Simulation summary

A complex of manganese on the gallium site and scandium on the gallium site (Mn_Ga–Sc_Ga) in wurtzite GaN (charge +1, spin 3/2, about Cs symmetry, nucleus: N with 1 Mn at 1.96 Å and 3 Ga at 1.97 to 1.98 Å, 1.96 Å from the atom with the most spin) was studied in HSE06, where its isotropic part of the nitrogen-14 hyperfine tensor equals 7.67 MHz, its ¹⁴N anisotropic hyperfine constant b (A∥ = a + 2b) equals 1.67 MHz, its CQ(¹⁴N) equals -1.42 MHz, its electric field gradient asymmetry parameter equals 0.07, its N↑ − N↓ in the atom's Voronoi cell equals 0.079 electrons and its s-orbital spin population in the atom's PAW sphere equals 0.007 electrons.
Within r²SCAN on HSE06 geometries, Hf on Al's site next to O on N's site in wurtzite AlN (P63mc) (charge -1, spin 1/2, about Cs symmetry, nucleus: N with 3 Al at 1.86 to 1.89 Å and 1 Hf at 2.09 Å, 2.09 Å from the atom with the most spin, mean of 2 alike) (remark: in a test radical the isotropic part was over 25% off the all-electron value) is found to have an isotropic part of the nitrogen-14 hyperfine tensor of 3.18 MHz and a ¹⁴N anisotropic hyperfine constant b (A∥ = a + 2b) of 1.30 MHz.
A complex of silicon on the boron site and the nitrogen vacancy (Si_B–V_N) in h-BN (at the measured lattice, charge -1, spin 1/2, about C2 symmetry, nucleus: N with 2 B at 1.42 to 1.43 Å and 1 Si at 1.86 Å, 1.86 Å from the atom with the most spin, mean of 2 alike) was studied in DD-PBE0 on HSE06 geometries, where its isotropic part of the nitrogen-14 hyperfine tensor equals 7.34 MHz, its ¹⁴N anisotropic hyperfine constant b (A∥ = a + 2b) equals 1.03 MHz, its CQ(¹⁴N) equals -0.54 MHz and its N↑ − N↓ in the atom's Voronoi cell equals 0.023 electrons.